DFT results

- a-Al<sub>2</sub>O<sub>3</sub>/a-In<sub>3</sub>GaZn<sub>2</sub>O<sub>8</sub> interface with a nearby oxygen vacancy, 3.3 Å into the amorphous Al2O3 from interface 1, at a site bonded to 4 Al: HSE (remark: one site in one model; shallow levels aren't counted; a lower structure may be missing) most stable charge state over the full E<sub>F</sub> range of the a-In<sub>3</sub>GaZn<sub>2</sub>O<sub>8</sub> bandgap 2 e
- defect complex V_O + 2 H near the heterointerface of an amorphous HfO<sub>2</sub> film on amorphous In<sub>3</sub>GaZn<sub>2</sub>O<sub>8</sub>, 0.0 Å into the amorphous HfO2 from interface 2: HSE (remark: one site in one model; shallow levels aren't counted; the passivant doesn't stay bonded at the defect; a nearby site is lower; a lower state of another sort isn't counted; includes a wider rearrangement of the stack) most stable charge state over the full E<sub>F</sub> range of the a-In<sub>3</sub>GaZn<sub>2</sub>O<sub>8</sub> bandgap 4 e